Simulation summary

| compound | space group | system | lab value | theory | remark | result |
|---|---|---|---|---|---|---|
| TiTaFeCoAs<sub>2</sub> | P2<sub>1</sub>/m | (110)-oriented surface | - | r2SCAN meta-GGA | - | E<sub>surf</sub> 1.7 J m-2 |
| Nb11ReSi24 | C222 | - | - | r2SCAN meta-GGA | - | rigidity modulus 153 GPa; Young's modulus 361 GPa |
| Zr<sub>4</sub>TlC<sub>3</sub>Sb | R3m | - | - | r2SCAN meta-GGA | - | weighted surface energy of the Wulff shape 0.67 J m-2; Wulff area ratio A<sub>hkl</sub>/A<sub>total</sub> for the dominant form 66 %; flatness of the Wulff construction 4.14; elongation of the Wulff shape 1; equilibrium morphology sphericity 0.63; energy of formation of a 5 nm nanocrystal -0.658 eV per atom |
| KTl<sub>7</sub>U<sub>2</sub>O<sub>10</sub> | P1 | - | - | r2SCAN meta-GGA | - | net spin moment 0.0 Bohr magnetons per atom |
| orthorhombic strontium hafnate | Pnma | - | density 7.6 g/cm³ (orthorhombic perovskite) | r2SCAN meta-GGA | - | D<sub>calc</sub> 7.64 g/cm³; energy relative to the most stable decomposition products -49 meV per atom; cohesive energy 6.99 eV per atom |
| magnesium molybdate | Cmcm | - | - | r2SCAN meta-GGA | - | net spin moment 0.0 Bohr magnetons per atom |
| Cr<sub>3</sub>Pt<sub>2</sub>N<sub>2</sub> | P-3m1 | - | - | DFT (PBEsol) | - | average volume per atom 10 A^3/atom |
| double perovskite Ca<sub>2</sub>AlTaO<sub>6</sub> | - | - | - | r2SCAN meta-GGA | - | D<sub>calc</sub> 5.77 g/cm³; energy relative to the most stable decomposition products -30 meV per atom; cohesive energy 6.63 eV per atom |
| BaHgS2 | Pmc21 | (111) surface | - | r2SCAN+rVV10 | perhaps lowered by a distortion | E<sub>surf</sub> 0.6 J m-2 |
| SrCaSn | Pnma | - | - | r2SCAN meta-GGA | - | E<sub>form</sub> -0.8 eV per atom |
| FeBe | P4/mmm | - | - | r2SCAN meta-GGA | - | highest magnetic moment on any atom 2.38 μ_B; magnitude of the spin polarization at the Fermi level 48 %; energy by which FM order is favored over the best competing order 58 meV per magnetic atom |
| copper silver selenide | Cmcm | - | - | r2SCAN meta-GGA | - | bulk modulus B 44 GPa |